{"compound": "reaction cyclo[CH2CHCHCHCHCH]* → C6H6* + H* on Al-terminated RuAl(100)", "method": "harmonic transition-state theory on RPBE//rev-vdW-DF2", "log10 of the forward rate constant in s⁻¹ (200 °C)": 6.1, "log10 of the forward rate constant in s⁻¹ (300 °C)": 7.6, "log10 of the forward rate constant in s⁻¹ (400 °C)": 8.6, "log10 of the backward rate constant in s⁻¹ (300 °C, per site at unit coverages)": 5.1}
{"compound": "the reaction CH3* → CH2* + H* on Rh(111)", "method": "harmonic transition-state theory on optB88-vdW//rev-vdW-DF2", "remark": "the same calculation in rev-vdW-DF2 missed its lab check on barriers", "log10 of the forward rate constant in s⁻¹ (200 °C)": 9.1, "log10 of the forward rate constant in s⁻¹ (300 °C)": 9.8, "log10 of the forward rate constant in s⁻¹ (400 °C)": 10.2, "log10 of the backward rate constant in s⁻¹ (300 °C, per site at unit coverages)": 7.9}
{"compound": "SiH3CH2CHCH2* → CH2CHCH2* + SiH3* step on Si-terminated RhSi(011), MnP prototype, with b < a < c", "method": "harmonic transition-state theory on r2SCAN+rVV10//rev-vdW-DF2", "remark": "the same calculation in rev-vdW-DF2 missed its lab check on barriers; it probably has a faster way to split", "log10 of the forward rate constant in s⁻¹ (200 °C)": -4.2, "log10 of the forward rate constant in s⁻¹ (300 °C)": -1.0, "log10 of the forward rate constant in s⁻¹ (400 °C)": 1.2, "log10 of the backward rate constant in s⁻¹ (300 °C, per site at unit coverages)": -11.0, "log10 of the reaction probability per collision from the gas (300 °C)": -9.6}
{"compound": "SiCl2 transfer from adsorbed cyclo[CH(SiCl2)CHCHCHCH] to the Si-terminated IrSi(011) surface (indexed with b < a < c) to leave adsorbed Cp", "method": "harmonic transition-state theory on optB88-vdW//rev-vdW-DF2", "remark": "the same calculation in rev-vdW-DF2 missed its lab check on barriers", "log10 of the forward rate constant in s⁻¹ (200 °C)": 1.7, "log10 of the forward rate constant in s⁻¹ (300 °C)": 3.8, "log10 of the forward rate constant in s⁻¹ (400 °C)": 5.3, "log10 of the backward rate constant in s⁻¹ (300 °C, per site at unit coverages)": 5.5}
{"compound": "dissociation of adsorbed CH3NH2 into CH3NH* and H* on Al-terminated θ-CuAl2(001)", "method": "harmonic transition-state theory on rev-vdW-DF2", "remark": "this method missed its lab check on barriers", "log10 of the forward rate constant in s⁻¹ (200 °C)": 5.8, "log10 of the forward rate constant in s⁻¹ (300 °C)": 7.1, "log10 of the forward rate constant in s⁻¹ (400 °C)": 8.0, "log10 of the backward rate constant in s⁻¹ (300 °C, per site at unit coverages)": 3.7, "log10 of the reaction probability per collision from the gas (300 °C)": -0.4}
{"compound": "AlCl3 + ScI3 → AlCl3I + ScI2 reaction with all species adsorbed on Al/Sc-terminated Al3Sc(111)", "method": "harmonic transition-state theory on rev-vdW-DF2", "remark": "this method missed its lab check on barriers; only an estimate, as no saddle converged; further bonds break past the saddle", "log10 of the forward rate constant in s⁻¹ (200 °C, per site at unit coverages)": -1.3, "log10 of the forward rate constant in s⁻¹ (300 °C, per site at unit coverages)": 1.3, "log10 of the forward rate constant in s⁻¹ (400 °C, per site at unit coverages)": 3.0, "log10 of the backward rate constant in s⁻¹ (300 °C, per site at unit coverages)": 13.1}
{"compound": "the reaction Si(CH3)2(OH)* → Si(CH3)(OH)* + CH3* on W(110)", "method": "harmonic transition-state theory on r2SCAN+rVV10//rev-vdW-DF2", "remark": "the same calculation in rev-vdW-DF2 missed its lab check on barriers", "log10 of the forward rate constant in s⁻¹ (200 °C)": 6.9, "log10 of the forward rate constant in s⁻¹ (300 °C)": 8.0, "log10 of the forward rate constant in s⁻¹ (400 °C)": 8.7, "log10 of the backward rate constant in s⁻¹ (300 °C, per site at unit coverages)": 3.0}
{"compound": "CH3* → CH2* + H* on the Si-terminated CoSi2(111) surface", "method": "harmonic transition-state theory on RPBE//rev-vdW-DF2", "log10 of the forward rate constant in s⁻¹ (200 °C)": 4.7, "log10 of the forward rate constant in s⁻¹ (300 °C)": 6.1, "log10 of the forward rate constant in s⁻¹ (400 °C)": 7.0, "log10 of the backward rate constant in s⁻¹ (300 °C, per site at unit coverages)": 9.4}
{"compound": "reaction Ru(PhEt)(chd)* + O* → Ru(cyclo[C(CHCH3)CHCHCHCHCH])(chd)* + OH* on Ru(0001)", "system": "PhEt: ethylbenzene, chd: 1,3-cyclohexadiene", "method": "harmonic transition-state theory on optB88-vdW//rev-vdW-DF2", "remark": "the same calculation in rev-vdW-DF2 missed its lab check on barriers", "log10 of the forward rate constant in s⁻¹ (200 °C, per site at unit coverages)": -0.9, "log10 of the forward rate constant in s⁻¹ (300 °C, per site at unit coverages)": 1.6, "log10 of the forward rate constant in s⁻¹ (400 °C, per site at unit coverages)": 3.3, "log10 of the backward rate constant in s⁻¹ (300 °C, per site at unit coverages)": -14.6}
{"compound": "decomposition of adsorbed AlCp(CH3CH(CH2)CH3)2 to adsorbed AlCp(CH3CH(CH2)CH3) and adsorbed CH3CH(CH2)CH3 on the Al/Ni-terminated (110) surface of NiAl", "method": "harmonic transition-state theory on r2SCAN+rVV10//rev-vdW-DF2", "remark": "the same calculation in rev-vdW-DF2 missed its lab check on barriers; the saddle has no imaginary mode on a rigid slab", "log10 of the forward rate constant in s⁻¹ (200 °C)": 10.6, "log10 of the forward rate constant in s⁻¹ (300 °C)": 10.9, "log10 of the forward rate constant in s⁻¹ (400 °C)": 11.1, "log10 of the backward rate constant in s⁻¹ (300 °C, per site at unit coverages)": 8.0, "log10 of the reaction probability per collision from the gas (300 °C)": 0.0}
{"compound": "MoOCl3_ads + AlH2_ads → AlH2Cl_ads + MoOCl2_ads over Mo(110)", "method": "harmonic transition-state theory on optB88-vdW//rev-vdW-DF2", "remark": "the same calculation in rev-vdW-DF2 missed its lab check on barriers; only an estimate, as no saddle converged; further bonds break past the saddle", "log10 of the forward rate constant in s⁻¹ (200 °C, per site at unit coverages)": 0.9, "log10 of the forward rate constant in s⁻¹ (300 °C, per site at unit coverages)": 2.9, "log10 of the forward rate constant in s⁻¹ (400 °C, per site at unit coverages)": 4.3, "log10 of the backward rate constant in s⁻¹ (300 °C, per site at unit coverages)": 1.1}
{"compound": "O2(ads) → 2 O(ads) on Ir(111) covered with 2.9 PF3 nm⁻²", "system": "1.03 nm² cell", "method": "harmonic transition-state theory on r2SCAN+rVV10//rev-vdW-DF2", "remark": "the same calculation in rev-vdW-DF2 missed its lab check on clean surfaces' barriers", "log10 of the forward rate constant in s⁻¹ (200 °C)": 10.8, "log10 of the forward rate constant in s⁻¹ (300 °C)": 11.2, "log10 of the forward rate constant in s⁻¹ (400 °C)": 11.5, "log10 of the backward rate constant in s⁻¹ (300 °C, per site at unit coverages)": -9.9}
{"compound": "the reaction SiFCH3* → SiCH3* + F* on Si-terminated PtSi(011) (axes b < a < c)", "method": "harmonic transition-state theory on rev-vdW-DF2", "remark": "this method missed its lab check on barriers", "log10 of the forward rate constant in s⁻¹ (200 °C)": 7.9, "log10 of the forward rate constant in s⁻¹ (300 °C)": 8.6, "log10 of the forward rate constant in s⁻¹ (400 °C)": 9.1, "log10 of the backward rate constant in s⁻¹ (300 °C, per site at unit coverages)": 4.7}
{"compound": "AlH(CH3)2F* → AlH(CH3)F* + CH3* reaction on aluminum-terminated γ-TiAl(110)", "method": "harmonic transition-state theory on RPBE//rev-vdW-DF2", "remark": "further bonds break past the saddle", "log10 of the forward rate constant in s⁻¹ (200 °C)": 5.0, "log10 of the forward rate constant in s⁻¹ (300 °C)": 6.0, "log10 of the forward rate constant in s⁻¹ (400 °C)": 6.8, "log10 of the backward rate constant in s⁻¹ (300 °C, per site at unit coverages)": 7.0}
{"compound": "reaction TiF4* + SiH3* → TiF3* + SiH3F* on Si-terminated C49-TiSi2(021) (axes a < c < b)", "method": "harmonic transition-state theory on RPBE//rev-vdW-DF2", "remark": "only an estimate, as no saddle converged; further bonds break past the saddle", "log10 of the forward rate constant in s⁻¹ (200 °C, per site at unit coverages)": 2.2, "log10 of the forward rate constant in s⁻¹ (300 °C, per site at unit coverages)": 3.8, "log10 of the forward rate constant in s⁻¹ (400 °C, per site at unit coverages)": 4.9}
{"compound": "cyclo[CH(SiH3)CHCHCHCH]* dissociation to (Cp)* and SiH3* over the Si-terminated hexagonal MoSi2(10-11) surface", "method": "harmonic transition-state theory on rev-vdW-DF2", "remark": "this method missed its lab check on barriers; the surface itself rearranges", "log10 of the forward rate constant in s⁻¹ (200 °C)": -2.4, "log10 of the forward rate constant in s⁻¹ (300 °C)": 0.2, "log10 of the forward rate constant in s⁻¹ (400 °C)": 2.1, "log10 of the backward rate constant in s⁻¹ (300 °C, per site at unit coverages)": -2.6, "log10 of the reaction probability per collision from the gas (300 °C)": -7.8}
{"compound": "the reaction CH3CHCHC* → CH2CHCHC* + H* on Al/Ir-terminated IrAl(110)", "method": "harmonic transition-state theory on optB88-vdW//rev-vdW-DF2", "remark": "the same calculation in rev-vdW-DF2 missed its lab check on barriers", "log10 of the forward rate constant in s⁻¹ (200 °C)": 8.0, "log10 of the forward rate constant in s⁻¹ (300 °C)": 9.0, "log10 of the forward rate constant in s⁻¹ (400 °C)": 9.7, "log10 of the backward rate constant in s⁻¹ (300 °C, per site at unit coverages)": 5.7}
{"compound": "the reaction SiF3I* → SiF2I* + F* on Si-terminated NiSi2(111)", "method": "harmonic transition-state theory on r2SCAN+rVV10//rev-vdW-DF2", "remark": "the same calculation in rev-vdW-DF2 missed its lab check on barriers; the path may rise further; only an estimate, as no saddle converged", "log10 of the forward rate constant in s⁻¹ (200 °C)": 6.4, "log10 of the forward rate constant in s⁻¹ (300 °C)": 7.4, "log10 of the forward rate constant in s⁻¹ (400 °C)": 8.1, "log10 of the backward rate constant in s⁻¹ (300 °C, per site at unit coverages)": 0.5, "log10 of the reaction probability per collision from the gas (300 °C)": -6.0}
{"compound": "reaction Co(Me-amd)2* → Co(Me-amd)* + Me-amd* on Co/Si-terminated CoSi(100)", "system": "Me-amd: N,N'-dimethylacetamidinate", "method": "harmonic transition-state theory on optB88-vdW//rev-vdW-DF2", "remark": "the same calculation in rev-vdW-DF2 missed its lab check on barriers; the barrier may be far too high, as the path may not begin at the reactant's lowest pose; DFT didn't follow the whole path", "log10 of the forward rate constant in s⁻¹ (200 °C)": -1.9, "log10 of the forward rate constant in s⁻¹ (300 °C)": 0.8, "log10 of the forward rate constant in s⁻¹ (400 °C)": 2.7, "log10 of the backward rate constant in s⁻¹ (300 °C, per site at unit coverages)": -0.8, "log10 of the reaction probability per collision from the gas (300 °C)": 0.0}
{"compound": "the reaction CNH2* → NH2* + C* on Ni(111)", "method": "harmonic transition-state theory on r2SCAN+rVV10//rev-vdW-DF2", "remark": "the same calculation in rev-vdW-DF2 missed its lab check on barriers", "log10 of the forward rate constant in s⁻¹ (200 °C)": -7.1, "log10 of the forward rate constant in s⁻¹ (300 °C)": -3.7, "log10 of the forward rate constant in s⁻¹ (400 °C)": -1.4, "log10 of the backward rate constant in s⁻¹ (300 °C, per site at unit coverages)": 1.6}
{"compound": "breakdown of CH2CN already adsorbed on Al/Co-terminated CoAl(110) into CH2* and CN*", "method": "harmonic transition-state theory on rev-vdW-DF2", "remark": "this method missed its lab check on barriers", "log10 of the forward rate constant in s⁻¹ (200 °C)": 2.0, "log10 of the forward rate constant in s⁻¹ (300 °C)": 4.0, "log10 of the forward rate constant in s⁻¹ (400 °C)": 5.3, "log10 of the backward rate constant in s⁻¹ (300 °C, per site at unit coverages)": 2.7}
{"compound": "dissociation of Ti(cyclo[CCHCHCHCH])Cl3* into TiCl3* and cyclo[CCHCHCHCH]* on the Al-terminated Al3Ti(110) surface", "method": "harmonic transition-state theory on RPBE//rev-vdW-DF2", "log10 of the forward rate constant in s⁻¹ (200 °C)": 7.3, "log10 of the forward rate constant in s⁻¹ (300 °C)": 8.4, "log10 of the forward rate constant in s⁻¹ (400 °C)": 9.1, "log10 of the backward rate constant in s⁻¹ (300 °C, per site at unit coverages)": 10.9}
{"compound": "cyclo[C(CH2CH3)(SiCl3)CHCHCHCH](ad) → C2H5C5H4(ad) + SiCl3(ad) step on the mixed Ru/Si termination of CsCl-type RuSi(110)", "method": "harmonic transition-state theory on rev-vdW-DF2", "remark": "this method missed its lab check on barriers; a much lower path may exist", "log10 of the forward rate constant in s⁻¹ (200 °C)": 0.7, "log10 of the forward rate constant in s⁻¹ (300 °C)": 3.0, "log10 of the forward rate constant in s⁻¹ (400 °C)": 4.7, "log10 of the backward rate constant in s⁻¹ (300 °C, per site at unit coverages)": -10.5, "log10 of the reaction probability per collision from the gas (300 °C)": -7.9}
{"compound": "the reaction CH2CHCCH* → CH2CHCC* + H* on Al-terminated Al3Ta(110)", "method": "harmonic transition-state theory on optB88-vdW//rev-vdW-DF2", "remark": "the same calculation in rev-vdW-DF2 missed its lab check on barriers", "log10 of the forward rate constant in s⁻¹ (200 °C)": 1.6, "log10 of the forward rate constant in s⁻¹ (300 °C)": 3.7, "log10 of the forward rate constant in s⁻¹ (400 °C)": 5.2, "log10 of the backward rate constant in s⁻¹ (300 °C, per site at unit coverages)": 5.1, "log10 of the reaction probability per collision from the gas (300 °C)": 0.0}